Relaxed structures from a DFT study of interstitial O near the interface of amorphous HfO2 on amorphous In2O3

They can include metastable forms and reference structures, such as a clean host or a free molecule. Learned potentials proposed many of the starting structures, and made any amorphous part.

A periodic cell (Hf40In52O159, charge +2), relaxed in r2SCAN:
251
Lattice="11 0 0 0 11 0 0 0 26.2338" pbc="T T T"
O 10.897 9.501 0.028
O 9.534 7.151 0.248
Hf 7.737 8.159 0.206
Hf 5.62 5.49 0.324
O 5.862 9.491 0.259
O 0.005 4.574 0.435
In 1.841 5.681 0.508
O 3.921 6.458 0.509
In 9.837 0.249 0.611
O 1.088 0.825 0.592
O 7.747 0.901 0.728
O 2.731 3.689 0.998
O 2.782 9.635 1.16
In 5.754 0.367 1.391
In 0.783 2.903 1.427
In 4.37 8.3 1.384
O 3.794 1.275 1.595
O 6.543 7.191 1.628
O 8.692 9.379 1.645
O 9.934 1.977 1.897
In 10.728 8.351 1.911
In 7.965 2.875 2.041
O 5.571 4.638 2.111
O 1.473 7.178 2.066
In 2.147 0.149 2.475
O 6.13 2.047 2.615
In 4.204 3.09 2.679
O 1.015 4.776 2.924
O 8.22 4.699 3.128
O 0.242 10.17 3.134
O 5.667 10.187 3.225
O 1.409 1.97 3.314
In 7.535 9.2 3.318
O 4.309 7.481 3.356
In 6.45 5.984 3.456
In 10.141 5.358 3.611
O 9.906 7.451 3.663
In 2.417 6.418 3.761
In 10.32 1.385 3.922
O 8.286 1.963 4.071
O 3.491 4.519 4.186
In 6.403 0.953 4.545
O 7.064 7.641 4.51
O 2.754 10.547 4.49
O 4.428 2.056 4.592
O 10.42 3.418 4.723
In 1.553 3.632 4.7
In 4.294 9.027 4.83
O 7.95 10.418 4.946
In 0.859 9.571 5.122
O 2.292 7.978 5.209
In 8.301 3.615 5.436
O 6.421 5.062 5.42
O 1.245 5.596 5.589
In 8.87 7.536 5.601
O 10.755 0.478 5.733
O 9.234 5.519 5.694
In 4.838 3.753 5.804
In 3.302 0.96 5.983
O 6.726 2.415 6.19
O 5.162 10.731 6.155
O 1.839 2.537 6.441
O 10.3 8.82 6.429
O 4.625 7.936 6.639
In 9.031 10.539 6.681
In 2.642 6.708 6.97
In 10.732 5.019 7.061
O 4.181 5.2 7.249
In 6.009 6.349 7.159
O 7.571 7.869 7.215
O 1.765 9.774 7.207
O 4.254 2.36 7.408
O 9.632 3.143 7.421
In 0.261 1.66 7.544
O 2.079 0.12 7.573
In 6.021 1.345 7.817
In 5.731 9.335 7.88
O 1.545 4.921 8.134
O 7.43 10.759 8.107
O 10.198 0.049 8.399
O 10.159 6.556 8.407
In 2.974 3.546 8.518
O 7.291 5.148 8.606
In 0.235 8.954 8.582
O 1.754 7.51 8.663
O 4.684 10.954 8.999
In 8.243 7.135 9.113
O 5.917 7.638 9.116
In 8.669 3.466 9.332
O 1.509 2.093 9.372
O 6.623 2.374 9.556
In 2.646 0.289 9.715
O 9.478 8.846 9.731
In 0.784 5.915 9.802
O 10.443 4.29 9.979
In 8.666 10.812 9.996
O 4.019 4.113 10.193
In 6.007 4.457 10.153
O 1.334 9.852 10.336
O 9.312 1.79 10.624
In 5.593 0.824 10.807
O 6.625 9.98 10.884
In 0.331 2.804 11.109
O 7.881 7.285 11.207
In 5.641 7.981 11.157
O 7.801 4.233 11.296
O 3.534 7.411 11.281
O 3.628 1.039 11.388
O 1.653 4.713 11.539
O 0.403 7.109 11.459
O 5.7 5.872 11.703
In 9.645 8.25 11.84
In 1.925 8.564 11.859
In 3.642 5.382 11.967
O 8.99 10.279 12.075
In 8.277 2.571 12.434
O 6.69 1.221 12.482
In 7.634 5.826 12.726
O 1.015 1.621 12.783
O 10.206 3.659 12.872
In 3.06 2.201 13.021
In 0.204 5.488 12.976
O 4.439 3.683 13.123
O 5.796 8.632 13.194
In 7.099 10.268 13.161
O 0.191 8.999 13.296
O 9.46 6.758 13.432
O 3.067 9.059 13.542
In 10.247 10.81 13.637
O 9.252 1.576 14.038
O 3.93 6.083 14.149
O 7.202 3.45 14.199
O 1.542 4.014 14.244
O 6.656 5.974 14.549
O 3.664 0.996 14.603
Hf 0.137 2.647 14.577
O 8.804 9.364 14.648
Hf 4.444 8.073 14.684
Hf 5.386 4.266 14.816
O 0.776 6.457 14.776
In 2.216 10.46 14.774
O 6.896 0.323 15.128
O 0.496 0.564 15.182
Hf 10.404 7.936 15.156
Hf 2.422 5.492 15.53
Hf 7.942 2.182 15.638
O 9.681 3.584 15.681
O 6.191 8.413 15.701
O 1.109 8.92 15.759
O 3.584 3.836 15.923
O 3.817 9.748 16.085
Hf 4.919 0.629 16.204
O 9.153 6.449 16.215
O 5.89 2.576 16.265
O 3.319 7.204 16.317
Hf 7.114 6.774 16.403
Hf 8.058 10.044 16.484
O 9.172 0.757 16.602
O 0.939 2.496 16.589
O 5.68 5.321 16.712
O 9.897 9.033 16.938
Hf 9.379 4.712 17.301
Hf 0.113 0.874 17.44
O 1.79 5.068 17.399
Hf 2.317 8.595 17.365
O 8.031 3.198 17.502
O 6.275 10.771 17.489
O 3.613 1.13 17.621
Hf 2.593 3.14 17.666
O 7.568 8.383 17.651
Hf 6.25 3.976 18.034
O 1.335 10.375 18.011
O 0.773 7.474 18.11
O 7.643 5.617 18.241
O 4.424 3.395 18.573
O 10.632 4.49 18.781
O 8.558 10.281 18.829
O 10.061 1.622 19.039
O 1.498 1.712 18.966
Hf 10.172 8.65 18.965
Hf 6.591 9.703 19.137
O 3.194 9.082 19.178
Hf 2.926 0.181 19.416
Hf 1.261 5.846 19.352
O 5.835 7.886 19.409
O 3.192 6.284 19.606
O 2.154 3.917 19.652
O 9.044 7.302 19.845
O 4.974 10.744 19.926
Hf 0.241 2.979 20.149
O 6.135 4.501 20.088
Hf 7.155 6.438 20.206
Hf 8.958 0.606 20.436
O 10.55 10.022 20.372
Hf 4.107 3.694 20.54
Hf 4.042 7.715 20.524
O 7.219 1.827 20.586
O 0.47 7.542 20.578
O 3.676 1.725 20.797
O 7.214 10.277 21.058
O 0.309 4.979 21.171
O 1.975 10.774 21.242
O 9.594 2.523 21.346
O 8.46 5.175 21.255
Hf 5.644 0.806 21.547
O 5.498 6.684 21.508
Hf 7.479 3.52 21.821
Hf 9.908 6.583 21.84
Hf 0.889 9.151 21.8
O 1.109 2.519 21.999
O 3.213 4.745 21.998
O 7.831 7.614 21.987
O 2.793 8.097 22.055
O 5.393 2.879 22.151
O 9.303 0.182 22.399
O 10.031 8.567 22.659
O 4.276 10.959 22.745
Hf 2.491 1.102 22.842
Hf 8.064 9.595 22.896
Hf 1.332 4.49 23.013
O 6.486 4.814 23.181
O 0.685 6.523 23.172
Hf 10.246 1.831 23.291
Hf 6.505 6.831 23.373
O 6.8 0.348 23.524
O 8.22 2.813 23.513
Hf 4.47 4.416 23.617
O 6.181 8.861 23.631
O 0.818 0.625 23.804
O 3.026 2.844 23.832
O 9.251 6.305 23.881
O 1.189 9.071 23.859
O 10.77 3.708 24.006
O 4.581 6.455 23.959
Hf 2.658 7.338 24.02
O 2.505 5.254 24.518
Hf 5.053 10.332 24.538
Hf 10.493 7.9 24.692
O 8.609 9.049 24.807
O 3.148 0.44 24.883
O 3.561 8.925 24.945
O 9.383 1.179 25.03
Hf 7.448 1.811 25.103
In 9.422 4.793 25.347
O 6.917 6.58 25.401
O 5.011 3.896 25.508
O 5.503 1.15 25.585
O 1.298 7.381 25.609
Hf 1.817 10.095 25.603
In 3.574 2.254 25.881
O 7.848 3.649 26.203

A periodic cell (Hf40In52O159, charge +2), relaxed in r2SCAN:
251
Lattice="11 0 0 0 11 0 0 0 26.2338" pbc="T T T"
O 9.536 7.175 0.234
Hf 7.743 8.204 0.163
O 5.89 9.526 0.237
Hf 5.551 5.499 0.325
O 0.012 4.565 0.432
In 1.796 5.709 0.46
In 9.871 0.278 0.595
O 1.11 0.821 0.627
O 7.769 0.956 0.742
O 3.883 6.481 0.678
O 2.763 3.687 1.025
O 2.811 9.624 1.142
In 5.796 0.398 1.382
In 4.444 8.37 1.423
In 0.817 2.904 1.453
O 3.817 1.25 1.625
O 8.728 9.448 1.576
O 6.571 7.338 1.742
O 9.962 1.997 1.918
In 10.685 8.361 1.876
In 8.002 2.912 2.024
O 5.597 4.699 2.144
O 1.326 7.131 2.101
In 2.173 0.079 2.499
O 6.16 2.089 2.63
In 4.234 3.098 2.664
O 1.059 4.686 2.945
O 8.317 4.731 3.14
O 0.281 10.084 3.153
O 5.785 10.18 3.183
In 7.663 9.118 3.284
O 1.413 1.88 3.37
O 4.19 7.652 3.434
In 6.607 6.001 3.457
In 2.567 6.342 3.523
O 9.593 7.498 3.601
In 10.235 5.444 3.662
In 10.326 1.449 3.948
O 8.321 2.026 4.082
O 3.475 4.552 4.241
In 6.461 0.976 4.512
O 4.356 2.075 4.556
O 6.869 7.749 4.627
O 2.796 10.293 4.553
In 1.587 3.579 4.687
O 10.475 3.511 4.822
In 4.732 9.095 4.869
O 8.031 10.425 4.867
In 0.807 9.591 5.152
O 6.427 5.083 5.396
O 0.822 5.922 5.411
In 8.313 3.637 5.465
O 1.78 7.081 5.466
O 10.758 0.479 5.718
In 8.782 7.545 5.654
In 4.864 3.738 5.799
O 9.166 5.54 5.814
In 3.308 0.891 5.948
O 5.257 10.844 6.052
O 6.701 2.449 6.16
O 1.839 2.531 6.449
O 10.262 8.794 6.397
O 4.621 8.026 6.734
In 9.031 10.537 6.655
In 10.637 4.972 7.207
In 6.067 6.332 7.169
O 1.734 9.623 7.156
O 4.269 5.191 7.274
O 7.563 7.882 7.349
O 4.234 2.341 7.367
O 9.573 3.041 7.379
In 2.909 6.829 7.369
O 2.057 0.011 7.499
In 0.265 1.608 7.536
In 5.994 1.305 7.754
O 1.613 5.029 7.96
O 7.458 10.791 8.042
In 5.866 9.257 8.28
O 10.218 10.977 8.387
In 2.938 3.525 8.466
O 10.235 6.622 8.45
O 7.356 5.075 8.577
In 0.24 8.892 8.629
O 1.851 7.553 8.937
O 4.622 10.937 8.911
In 8.296 7.022 9.183
O 5.799 7.346 9.17
O 1.512 2.069 9.325
In 8.632 3.343 9.303
O 6.585 2.307 9.532
In 2.611 0.242 9.668
O 10.506 4.208 9.698
In 0.845 5.886 9.824
O 9.479 8.791 9.774
In 8.658 10.742 9.97
O 3.996 4.154 10.122
In 6.003 4.44 10.121
O 6.582 9.793 10.418
O 1.288 9.869 10.406
O 9.328 1.719 10.61
In 5.589 0.669 10.755
In 0.306 2.826 11.061
O 7.833 4.159 11.22
O 7.881 7.175 11.241
In 5.669 7.829 11.233
O 3.632 0.992 11.334
O 3.553 7.322 11.364
O 1.62 4.649 11.493
O 0.402 7.066 11.495
O 5.728 5.731 11.786
In 9.627 8.193 11.884
In 1.952 8.519 11.872
In 3.632 5.307 11.978
O 8.924 10.214 12.072
O 6.731 1.011 12.391
In 8.219 2.491 12.388
O 0.956 1.575 12.719
O 10.185 3.653 12.786
In 7.688 5.675 12.788
In 3.05 2.115 12.987
In 0.197 5.471 13.015
O 4.374 3.639 13.135
O 5.792 8.699 13.151
O 0.16 9.02 13.291
In 10.419 10.949 13.345
In 7.186 10.205 13.374
O 9.458 6.727 13.462
O 3.075 9.065 13.55
O 9.239 1.562 13.991
O 7.169 3.488 14.075
O 1.5 4.013 14.233
O 3.982 6.061 14.187
O 3.639 0.997 14.608
Hf 0.099 2.652 14.59
O 6.723 5.999 14.6
Hf 4.48 8.1 14.721
O 8.747 9.328 14.716
Hf 5.348 4.338 14.808
O 0.778 6.492 14.759
In 2.22 10.437 14.829
O 0.475 0.556 15.114
O 6.884 0.397 15.16
Hf 10.438 8.039 15.169
Hf 2.406 5.531 15.542
Hf 7.922 2.262 15.596
O 9.655 3.677 15.604
O 1.179 8.863 15.742
O 6.154 8.443 15.8
O 3.553 3.867 15.923
O 3.847 9.771 16.087
Hf 4.905 0.643 16.207
O 5.887 2.653 16.224
O 9.232 6.577 16.293
O 3.322 7.216 16.326
Hf 7.132 6.866 16.442
Hf 8.087 10.134 16.53
O 9.124 0.898 16.582
O 0.871 2.465 16.583
O 5.666 5.395 16.712
O 10.057 9.457 16.934
Hf 9.392 4.769 17.279
Hf 0.076 0.782 17.404
O 8.022 3.277 17.446
O 1.722 5.086 17.384
Hf 2.272 8.562 17.4
O 6.235 10.742 17.481
O 3.657 1.21 17.63
Hf 2.55 3.147 17.652
O 7.824 8.409 17.753
O 1.538 10.456 17.87
Hf 6.225 4.03 18.002
O 0.656 7.523 18.136
O 7.643 5.647 18.239
O 4.381 3.489 18.551
O 10.594 4.484 18.793
Hf 9.921 8.647 18.819
O 8.463 10.42 18.819
O 1.484 1.706 18.947
O 10.073 1.587 19.036
Hf 6.559 9.7 19.132
O 3.162 9.065 19.221
Hf 2.917 0.187 19.378
Hf 1.199 5.857 19.376
O 5.833 7.859 19.379
O 3.151 6.273 19.587
O 2.114 3.922 19.65
O 9.063 7.207 19.899
O 4.956 10.757 19.9
Hf 0.23 2.959 20.133
O 6.124 4.504 20.081
Hf 7.147 6.426 20.21
O 10.505 9.927 20.239
Hf 8.931 0.636 20.426
Hf 4.075 3.72 20.522
Hf 4.033 7.682 20.512
O 7.198 1.831 20.591
O 0.516 7.443 20.659
O 3.673 1.745 20.775
O 7.175 10.272 21.06
O 0.28 4.943 21.197
O 1.933 10.79 21.214
O 9.577 2.521 21.337
O 8.417 5.165 21.305
Hf 5.607 0.818 21.517
O 5.49 6.673 21.54
Hf 0.858 9.13 21.718
Hf 7.447 3.514 21.833
Hf 9.897 6.561 21.837
O 1.091 2.504 22.003
O 3.197 4.759 22.016
O 7.808 7.629 21.985
O 2.801 8.082 22.045
O 5.367 2.892 22.152
O 9.334 0.152 22.366
O 10.028 8.557 22.632
O 4.267 10.956 22.73
Hf 2.467 1.086 22.835
Hf 8.054 9.588 22.869
Hf 1.312 4.476 23.025
O 6.475 4.788 23.243
O 0.632 6.482 23.244
Hf 10.242 1.819 23.275
Hf 6.526 6.807 23.387
O 6.8 0.342 23.528
O 8.22 2.799 23.507
Hf 4.455 4.402 23.626
O 6.197 8.839 23.668
O 0.816 0.635 23.832
O 3.008 2.834 23.844
O 1.193 9.071 23.802
O 9.171 6.326 23.893
O 10.752 3.693 24.013
O 4.593 6.433 24.034
Hf 2.665 7.344 23.988
O 2.491 5.259 24.542
Hf 5.062 10.337 24.52
Hf 10.501 7.913 24.66
O 8.63 9.07 24.788
O 3.153 0.419 24.881
O 3.578 8.913 24.916
O 9.377 1.162 25.015
Hf 7.452 1.809 25.092
In 9.425 4.802 25.338
O 4.972 3.903 25.545
O 6.872 6.603 25.474
O 5.503 1.166 25.583
O 1.332 7.456 25.604
Hf 1.83 10.051 25.583
In 3.55 2.221 25.892
O 7.859 3.658 26.199
O 10.909 9.518 26.23

A periodic cell (Hf40In52O159, charge +2), relaxed in r2SCAN:
251
Lattice="11 0 0 0 11 0 0 0 26.2338" pbc="T T T"
O 10.878 9.513 0.021
O 9.508 7.159 0.233
Hf 7.713 8.174 0.203
Hf 5.582 5.488 0.346
O 5.836 9.491 0.251
O 10.991 4.587 0.436
In 1.816 5.686 0.453
In 9.835 0.262 0.628
O 1.083 0.844 0.573
O 3.896 6.459 0.584
O 7.737 0.908 0.739
O 2.733 3.691 1.001
O 2.766 9.643 1.148
In 5.751 0.345 1.386
In 0.788 2.913 1.41
In 4.35 8.315 1.435
O 3.791 1.26 1.601
O 8.659 9.378 1.641
O 6.493 7.255 1.698
O 9.911 2.038 1.855
In 10.708 8.363 1.899
In 7.924 2.886 2.011
O 1.412 7.154 2.002
O 5.605 4.614 2.126
In 2.13 0.149 2.457
O 6.114 2.01 2.636
In 4.218 3.043 2.704
O 8.294 4.749 2.942
O 1.035 4.727 2.961
O 0.133 10.3 3.06
O 5.649 10.129 3.219
O 1.385 1.949 3.304
In 7.518 9.109 3.318
O 4.126 7.549 3.433
In 6.591 5.912 3.453
In 10.157 5.349 3.571
In 2.422 6.281 3.634
O 9.798 7.456 3.612
In 10.267 1.462 3.864
O 8.251 2.041 4.074
O 3.548 4.45 4.182
In 6.395 0.936 4.548
O 2.694 10.503 4.509
O 7.055 7.582 4.575
O 4.39 1.949 4.663
In 1.597 3.56 4.711
O 1.422 7.905 4.69
O 10.446 3.442 4.757
In 4.376 9.061 4.854
O 7.932 10.406 4.91
In 0.714 9.875 5.093
O 6.498 4.943 5.408
In 8.363 3.568 5.562
O 1.455 5.538 5.65
In 8.963 7.553 5.62
O 10.61 0.594 5.722
O 9.306 5.529 5.658
In 4.866 3.655 5.828
O 2.274 8.201 5.79
In 3.237 0.826 6.141
O 6.75 2.333 6.237
O 5.143 10.64 6.167
O 1.856 2.503 6.473
O 10.354 8.939 6.467
O 4.672 7.846 6.631
In 8.95 10.561 6.691
In 10.826 4.972 7.016
In 6.118 6.299 7.108
In 2.762 6.557 7.139
O 7.642 7.862 7.212
O 4.317 5.099 7.306
O 9.671 3.141 7.43
O 4.239 2.27 7.465
O 1.85 10.843 7.546
In 0.319 1.586 7.573
In 6.03 1.31 7.87
In 5.74 9.27 7.896
O 7.405 10.71 8.123
O 1.623 4.938 8.198
O 10.124 0.079 8.406
O 10.175 6.46 8.35
In 0.367 9.181 8.541
In 2.994 3.486 8.588
O 7.343 5.12 8.591
O 1.761 7.621 8.634
O 4.705 10.882 8.976
In 8.318 7.128 9.103
O 5.954 7.575 9.103
In 8.708 3.464 9.344
O 1.511 2.085 9.388
In 2.658 0.244 9.555
O 6.633 2.355 9.585
O 9.577 8.827 9.705
In 0.764 5.987 9.787
O 10.469 4.312 9.997
In 8.669 10.777 10.018
In 6.034 4.466 10.139
O 4.053 4.1 10.224
O 1.341 9.901 10.377
O 9.329 1.786 10.633
In 5.594 0.78 10.812
O 6.658 9.957 10.86
In 0.356 2.817 11.125
In 5.675 7.962 11.143
O 7.922 7.275 11.187
O 3.549 7.411 11.231
O 3.615 1.012 11.286
O 7.818 4.232 11.292
O 1.668 4.723 11.536
O 0.444 7.118 11.482
O 5.719 5.867 11.707
In 9.684 8.253 11.829
In 1.957 8.585 11.855
In 3.652 5.383 11.97
O 9 10.266 12.081
In 8.271 2.559 12.427
O 6.69 1.192 12.482
In 7.658 5.825 12.728
O 1.05 1.649 12.798
O 10.209 3.665 12.867
In 3.112 2.143 12.95
In 0.226 5.492 12.987
O 4.427 3.674 13.129
O 5.798 8.625 13.173
In 7.112 10.248 13.179
O 0.205 9.013 13.307
O 9.477 6.765 13.428
O 3.085 9.063 13.539
In 10.244 10.81 13.652
O 9.258 1.581 14.033
O 3.938 6.089 14.145
O 7.196 3.441 14.187
O 1.508 4.064 14.27
O 6.669 5.971 14.548
O 3.687 0.979 14.572
Hf 0.146 2.658 14.574
O 8.797 9.371 14.647
Hf 4.457 8.079 14.688
Hf 5.386 4.268 14.812
O 0.789 6.492 14.782
In 2.219 10.46 14.77
O 6.897 0.328 15.132
O 0.503 0.571 15.184
Hf 10.413 7.949 15.16
Hf 2.426 5.507 15.536
Hf 7.943 2.187 15.635
O 9.674 3.588 15.677
O 6.202 8.424 15.692
O 1.118 8.931 15.764
O 3.579 3.843 15.924
O 3.82 9.755 16.086
Hf 4.918 0.635 16.199
O 9.155 6.459 16.22
O 5.887 2.585 16.261
O 3.333 7.215 16.321
Hf 7.115 6.783 16.406
Hf 8.051 10.046 16.491
O 9.169 0.761 16.598
O 0.931 2.504 16.59
O 5.678 5.328 16.707
O 9.9 9.055 16.936
Hf 9.374 4.715 17.297
Hf 0.111 0.875 17.435
O 1.787 5.08 17.402
Hf 2.318 8.601 17.366
O 8.025 3.203 17.5
O 6.265 10.771 17.487
O 3.606 1.142 17.61
Hf 2.588 3.148 17.662
O 7.565 8.382 17.665
Hf 6.243 3.983 18.03
O 1.349 10.388 18.006
O 0.766 7.484 18.112
O 7.637 5.62 18.242
O 4.417 3.404 18.574
O 10.625 4.496 18.78
O 8.541 10.291 18.827
O 10.055 1.624 19.035
O 1.491 1.719 18.964
Hf 10.15 8.649 18.955
Hf 6.579 9.704 19.134
O 3.188 9.084 19.186
Hf 2.917 0.189 19.409
Hf 1.25 5.852 19.352
O 5.822 7.888 19.42
O 3.186 6.279 19.612
O 2.143 3.923 19.654
O 9.032 7.3 19.852
O 4.964 10.76 19.914
Hf 0.232 2.982 20.145
O 6.123 4.51 20.089
Hf 7.14 6.442 20.209
Hf 8.945 0.615 20.43
O 10.537 10.024 20.356
Hf 4.091 3.71 20.538
Hf 4.033 7.712 20.527
O 7.207 1.835 20.584
O 0.455 7.544 20.58
O 3.664 1.737 20.795
O 7.196 10.282 21.055
O 0.296 4.983 21.173
O 1.961 10.784 21.236
O 9.585 2.525 21.342
O 8.443 5.179 21.261
Hf 5.626 0.816 21.536
O 5.484 6.681 21.525
Hf 7.463 3.523 21.821
Hf 9.889 6.588 21.837
Hf 0.867 9.164 21.786
O 1.096 2.527 22.001
O 3.197 4.755 22.007
O 7.81 7.618 21.986
O 2.772 8.102 22.047
O 5.377 2.889 22.15
O 9.293 0.182 22.393
O 10.008 8.574 22.654
O 4.264 10.963 22.737
Hf 2.481 1.11 22.838
Hf 8.042 9.599 22.888
Hf 1.31 4.493 23.012
O 6.476 4.81 23.201
O 0.651 6.523 23.182
Hf 10.233 1.831 23.29
Hf 6.503 6.827 23.387
O 6.784 0.345 23.522
O 8.206 2.798 23.501
Hf 4.457 4.421 23.621
O 6.165 8.856 23.636
O 0.81 0.632 23.802
O 3.013 2.851 23.837
O 1.166 9.083 23.84
O 9.206 6.316 23.881
O 10.748 3.713 24.008
O 4.569 6.458 23.98
Hf 2.644 7.352 23.999
O 2.483 5.267 24.522
Hf 5.038 10.335 24.531
Hf 10.467 7.911 24.684
O 8.582 9.056 24.808
O 3.14 0.442 24.878
O 3.541 8.931 24.924
O 9.373 1.167 25.029
Hf 7.442 1.8 25.094
In 9.4 4.804 25.354
O 6.88 6.581 25.442
O 4.979 3.911 25.521
O 5.494 1.154 25.588
O 1.287 7.415 25.587
Hf 1.799 10.097 25.587
In 3.561 2.25 25.885
O 7.822 3.64 26.171

A periodic cell (Hf40In52O159, net moment 2 μB), relaxed in r2SCAN:
251
Lattice="11 0 0 0 11 0 0 0 26.2338" pbc="T T T"
O 10.893 9.487 0.009
Hf 7.734 8.136 0.21
Hf 5.585 5.488 0.309
O 9.536 7.144 0.259
O 5.841 9.47 0.263
O 10.99 4.571 0.437
O 3.898 6.453 0.528
In 9.847 0.232 0.626
O 1.08 0.828 0.567
In 1.819 5.69 0.576
O 7.744 0.863 0.737
O 2.733 3.677 0.984
O 2.796 9.679 1.113
In 5.735 0.351 1.384
In 0.782 2.895 1.416
In 4.318 8.293 1.417
O 3.79 1.276 1.592
O 6.507 7.181 1.621
O 8.679 9.334 1.668
O 9.925 1.971 1.894
In 10.755 8.328 1.889
In 7.953 2.864 2.037
O 5.608 4.612 2.087
O 1.544 7.245 2.073
In 2.139 0.145 2.462
O 6.117 2.027 2.621
In 4.212 3.079 2.688
O 1.07 4.747 2.901
O 8.28 4.709 3.077
O 0.22 10.172 3.083
O 5.617 10.199 3.238
O 1.384 1.944 3.293
In 7.48 9.225 3.325
In 6.513 5.958 3.427
O 4.283 7.535 3.41
In 10.205 5.301 3.591
O 10.076 7.411 3.699
In 2.391 6.453 3.791
In 10.296 1.397 3.932
O 8.27 2.001 4.067
O 3.531 4.544 4.156
O 7.188 7.598 4.47
O 2.683 10.592 4.531
In 6.343 0.986 4.566
O 4.362 2.047 4.641
In 1.624 3.585 4.661
O 10.472 3.398 4.757
In 4.249 9.094 4.872
O 7.893 10.462 4.929
In 0.814 9.606 5.075
O 2.254 8.048 5.274
O 6.466 5.069 5.391
In 8.338 3.624 5.455
O 1.34 5.56 5.597
In 9.009 7.492 5.558
O 10.677 0.423 5.716
O 9.348 5.481 5.709
In 4.833 3.802 5.795
In 3.229 0.909 6.17
O 6.739 2.449 6.174
O 5.062 10.737 6.204
O 1.815 2.539 6.468
O 10.396 8.84 6.486
O 4.608 8.016 6.687
In 8.92 10.427 6.7
In 10.865 4.866 7.03
In 2.674 6.747 6.99
In 6.075 6.463 7.099
O 4.256 5.297 7.221
O 7.759 7.816 7.157
O 4.275 2.452 7.386
In 0.305 1.536 7.542
O 9.686 3.107 7.457
O 1.875 10.876 7.662
In 6.091 1.473 7.847
In 5.411 9.453 8.117
O 7.324 10.738 8.084
O 1.648 4.995 8.179
O 10.052 0.091 8.394
O 1.613 7.675 8.518
In 2.977 3.512 8.575
O 7.313 5.179 8.578
O 10.112 6.215 8.552
In 0.362 9.31 8.598
O 4.692 0.341 8.983
In 8.225 7.191 9.126
O 6.027 7.656 9.063
In 8.672 3.538 9.326
O 1.475 2.125 9.386
O 6.684 2.47 9.59
O 9.539 8.833 9.648
In 2.636 0.23 9.724
In 0.977 6.061 9.822
O 3.963 9.355 9.945
O 10.408 4.497 9.986
In 8.566 10.811 9.979
In 6.023 4.575 10.126
O 4.059 4.111 10.205
O 1.137 10.008 10.526
O 9.343 1.876 10.624
O 6.632 10.113 10.812
In 5.542 0.951 10.889
In 0.323 2.864 11.069
In 5.46 8.1 11.076
O 3.325 7.234 11.159
O 7.871 7.404 11.201
O 7.79 4.346 11.323
O 3.553 1.144 11.412
O 1.631 4.679 11.511
O 0.42 7.14 11.475
O 5.656 5.993 11.662
In 9.678 8.288 11.79
In 1.963 8.616 11.845
In 3.644 5.334 11.994
O 9.015 10.306 12.023
In 8.265 2.662 12.432
O 6.733 1.25 12.511
O 0.921 1.585 12.741
In 7.57 5.986 12.716
O 10.226 3.679 12.836
In 0.16 5.52 12.936
In 2.994 2.251 13.09
O 4.47 3.673 13.128
O 5.78 8.673 13.127
In 7.153 10.266 13.151
In 10.465 0.002 13.302
O 0.184 9.055 13.298
O 9.457 6.812 13.405
O 3.11 9.034 13.526
O 9.255 1.587 14.002
O 3.938 6.072 14.14
O 7.202 3.518 14.204
O 1.61 3.906 14.195
O 3.618 1 14.619
Hf 0.114 2.644 14.598
O 6.626 6.063 14.563
O 8.72 9.309 14.634
O 0.742 6.409 14.742
Hf 4.532 8.076 14.696
Hf 5.392 4.315 14.821
In 2.226 10.402 14.799
O 6.872 0.351 15.121
O 0.488 0.538 15.129
Hf 10.414 8.036 15.1
Hf 2.41 5.506 15.512
Hf 7.925 2.197 15.603
O 9.691 3.646 15.638
O 1.192 8.811 15.708
O 6.189 8.446 15.811
O 3.58 3.858 15.927
O 3.854 9.736 16.058
Hf 4.915 0.611 16.184
O 9.194 6.528 16.245
O 5.889 2.595 16.262
O 3.342 7.171 16.32
Hf 7.135 6.84 16.446
Hf 8.059 10.058 16.442
O 9.127 0.817 16.573
O 0.894 2.447 16.591
O 5.702 5.349 16.715
O 10.022 9.342 16.863
Hf 9.393 4.742 17.276
Hf 0.083 0.765 17.381
O 1.732 5.058 17.366
Hf 2.271 8.519 17.368
O 8.044 3.229 17.46
O 6.244 10.714 17.467
O 3.66 1.162 17.626
Hf 2.569 3.125 17.643
O 7.818 8.368 17.749
O 1.506 10.411 17.861
Hf 6.248 3.977 18.006
O 0.659 7.487 18.128
O 7.65 5.612 18.246
O 4.4 3.44 18.55
O 10.605 4.452 18.783
Hf 9.912 8.619 18.789
O 8.489 10.37 18.809
O 1.496 1.671 18.945
O 10.079 1.554 19.027
Hf 6.577 9.669 19.109
O 3.166 9.04 19.188
Hf 2.921 0.148 19.36
Hf 1.208 5.825 19.362
O 5.839 7.832 19.362
O 2.131 3.89 19.633
O 3.15 6.267 19.567
O 9.068 7.187 19.889
O 4.965 10.708 19.904
Hf 0.239 2.924 20.123
O 6.139 4.456 20.084
Hf 7.152 6.394 20.206
O 10.511 9.883 20.233
Hf 8.951 0.583 20.417
Hf 4.094 3.658 20.52
Hf 4.032 7.67 20.5
O 7.213 1.784 20.583
O 0.525 7.4 20.655
O 3.673 1.692 20.777
O 7.194 10.226 21.051
O 0.29 4.897 21.184
O 1.936 10.741 21.206
O 9.589 2.474 21.336
O 8.438 5.122 21.282
Hf 5.631 0.761 21.524
O 5.488 6.648 21.504
Hf 0.859 9.084 21.721
Hf 7.46 3.474 21.823
Hf 9.913 6.517 21.83
O 1.097 2.455 21.988
O 3.206 4.712 21.979
O 7.814 7.581 21.985
O 2.8 8.054 22.045
O 5.382 2.836 22.144
O 9.343 0.105 22.365
O 10.027 8.51 22.632
O 4.271 10.912 22.726
Hf 2.484 1.05 22.813
Hf 8.06 9.545 22.875
Hf 1.331 4.433 23.016
O 6.474 4.769 23.191
O 0.663 6.444 23.209
Hf 10.246 1.772 23.277
Hf 6.503 6.79 23.37
O 6.803 0.304 23.514
O 8.224 2.759 23.506
Hf 4.454 4.384 23.609
O 6.175 8.819 23.637
O 0.83 0.584 23.822
O 3.007 2.808 23.808
O 1.17 9.023 23.817
O 9.226 6.264 23.889
O 10.773 3.638 24.012
O 4.581 6.42 23.976
Hf 2.64 7.297 24.006
O 2.513 5.214 24.505
Hf 5.047 10.293 24.533
Hf 10.489 7.857 24.676
O 8.6 9.003 24.792
O 3.158 0.42 24.862
O 3.539 8.902 24.913
O 9.378 1.104 25.013
Hf 7.453 1.755 25.097
In 9.424 4.74 25.328
O 6.915 6.549 25.409
O 4.997 3.873 25.503
O 5.502 1.122 25.575
O 1.29 7.355 25.605
Hf 1.798 10.085 25.551
In 3.558 2.234 25.87
O 7.865 3.584 26.184
